r2SCAN+rVV10 gives a shorted capacitor of polar (Pca21) HfO2 (001) between Ru(0001) electrodes (8 cation planes thick, hcp Ru strained to fit the film, abrupt single-domain model, polarization counted from cubic fluorite, polarized from bottom to top, with one O moved from the film's outermost layer into the electrode at the bottom interface, one per 79 Å², neutral cell) (remark: not checked against measurements; the electrode is strained by up to 6.4%; the moved atom left the layer that it was put in) a ΔN<sub>e</sub> (Bader, defect to bottom electrode's own atoms) of -0.11, a ΔN<sub>e</sub> (Bader, defect to top electrode's own atoms) of 0.04, a Bader charge of the displaced O of -0.93 e and an insertion depth of the moved O relative to the first metal plane of the electrode of 0.42 Å.